The (11-20) surface of CoCu3 (space group P-6m2) (6.2 Å film) was studied in HSE06 hybrid DFT (remark: doubtful: the cells may be in different spin or electronic states, so their differences needn't come from the stated change), where its net magnetic moment μ equals 0.51 μ_B/atom.

Within HSE06 hybrid DFT, a (101) surface slab of Fe$_2$Co$_4$CGe$_2$ (about 12 Å thick ({111} on the underlying cubic axes), with Pt for the outermost Co) is found to have a net magnetic moment μ of 0.98 μ_B/atom.

Ti$_5$RhCo$_4$ (space group No. 123) was studied in WC, where its net magnetic moment μ equals 0.25 μ_B/atom.

CeTeCl (space group No. 129) was studied in HSE06 hybrid DFT, where its net magnetic moment μ equals 0.33 μ_B/atom.